| crystal | symmetry | case | functional | azimuthally averaged tensile surface stress [N/m] |
|---|---|---|---|---|
| LaCoAl4 | Pmma | (001) surface, ending in La over 2 Al | DFT (r2SCAN) | 1.1 |
| Fe2VGa | #225 | (110)-oriented surface, outermost layer Fe2VGa, subsurface Fe2VGa | DFT (r2SCAN) | 2.0 |
| SrCu2Si | #166 | (0001)-oriented surface, outermost layer a half layer of Sr, subsurface Cu | DFT (r2SCAN) | 0.7 |
| beta-MoSi2 | P6222 | (10-11) surface, ending in half a plane of Si over Si | DFT (r2SCAN) | 2.6 |
| AsTeSe4 | #12 | (201)-oriented surface, outermost layer a half layer of Te, subsurface Se | r2SCAN+rVV10 | -1.5 |
| Zr5Si3N | #193 | (0001)-oriented surface, outermost layer a half layer of Zr2N, subsurface Zr3Si3 | DFT (r2SCAN) | 0.8 |
| NaCl-type gadolinium monotelluride | - | (111)-oriented surface, outermost layer a half layer of Gd, subsurface Te | r2SCAN+rVV10 | 0.4 |
| Zr3InN | Cmcm | (010) surface, ending in half a plane of In over 2 Zr | DFT (r2SCAN) | 2.5 |
| rutile-type cobalt fluoride | - | (101)-oriented surface, outermost layer F, subsurface Co | r2SCAN+U | 1.1 |
| C18H28Cl4N4O10S2Zn | #2 | (100)-oriented surface, outermost layer H, subsurface H (out of CH2), a half layer of H, C, CH (out of CH2) and H | r2SCAN+rVV10 | 0.1 |
| MnAl2 | #63 | (001)-oriented surface, outermost layer MnAl2, subsurface MnAl2 | DFT (r2SCAN) | 2.0 |
| Mg3In | P63/mmc | (10-11) surface, ending in 2 Mg over MgIn | DFT (r2SCAN) | 1.2 |
| MnPd4 | #87 | (121)-oriented surface, outermost layer MnPd4, subsurface MnPd4 | DFT (r2SCAN) | 2.0 |
| L12 Ni3Ge | - | (110)-oriented surface, outermost layer a half layer of NiGe, subsurface 2 Ni | DFT (r2SCAN) | 2.0 |
| K2Zn3(SeO3)4 | #15 | (100)-oriented surface, outermost layer K, subsurface Se | DFT (r2SCAN) | -0.5 |
| Al2WO6 | #162 | (0001)-oriented surface, outermost layer a half layer of Al, subsurface 3 O | DFT (r2SCAN) | -8.0 |